Computed values

Within PBE, Cd4HgS5 (R3m) (remark: without LO-TO splitting) is found to have a top optical phonon of 280 cm-1.
Within HSE06@PBE, YAlO3 (No. 167) is found to have a calculated band gap of 6.98 eV.
P-site S in ordered GaAs0.75P0.25 (No. 215) (1/4 substitution) was studied in PBEsol (remark: doubtful), where its substitution energy equals 0.48 eV.
Within PBE+D3(BJ), a 2D sheet of AgP2VSe6 (No. 5) (2-layer slab) is found to have an ionization energy of 5.05 eV.
Within PBEsol, a neutral Zr vacancy in a sheet of ZrNCl (24-atom cell) (remark: doubtful) is found to have an electron affinity of 6.40 eV.
Cd2Zn2Se3Te (Cm) was studied in PBE+D3, where its mean electron mass equals 0.07 m_e.
S-site P (site 4 of 6) in Be2Zn6S6TeSe (No. 6) (1/12 substitution) was studied in PBE (remark: doubtful), where its calculated widest gap near the Fermi level equals 1.432 eV.
The (010) surface of InGaN2 (R-3m) (4.8 Å film) was studied in PBEsol (remark: doubtful: it includes the strain energy of another functional's geometry), where its surface energy equals 1.88 J/m2.
Ca2ZnWO6 (No. 14) was studied in LDA, where its mean distance from Ca to its 8 nearest neighbours equals 2.457 Å.
Within r²SCAN+rVV10, Sn4GeS5Se5 (No. 156) is found to have a calculated widest gap near the Fermi level of 0.258 eV and a calculated gap between filled and empty levels of 0.258 eV.
A neutral Ta vacancy in TaNbN2 (Imm2) (32-atom cell, from the pure elements) was studied in r2SCAN (remark: doubtful: it includes the strain energy of another functional's geometry), where its defect formation energy equals 3.43 eV.
A sheet of PtP2SnSe6 (C2) (1 layer) was studied in rev-vdW-DF2, where its mean distance to the nearest neighbour equals 2.301 Å, its height between the outermost atoms equals 3.958 Å, its lattice constant a equals 6.619 Å and its lattice constant b equals 11.62 Å.
A 2D sheet of BiSbTe3 (No. 160) (3-layer slab) was studied in PBE+D3(BJ), where its mean distance to the nearest neighbour equals 3.059 Å, its height between the outermost atoms equals 27.65 Å and its mean spacing of the layers equals 10.09 Å.
GaAl3Sb3As (No. 38) was studied in PBEsol, where its bulk modulus equals 56 GPa.
the Fe3Sn(0001) surface (No. 194) (6.4 Å thin film) was studied in PBEsol, where its surface energy equals 1.67 J/m2.
Within SevenNet-0 (machine-learned potential), β-GaAlO3 is found to have a volume of 10.4 Å³/atom.